Calculated properties

crystal	system	functional	remark	binding energy to a neighbouring W vacancy (positive if they attract) [eV]	barrier to hop into a neighbouring W vacancy [eV]	activation energy of the vacancy hop relative to W's own (barrier difference less binding) [eV]
Mg on W's site in amorphous Ta40W35Si25	mean over sites	RPBE on r2SCAN geometries	not checked against measurements; a learned potential made the glass; only 1 site gave a value; sites were chosen for an easy hop of the host's atom	-0.09	1.39	-1.11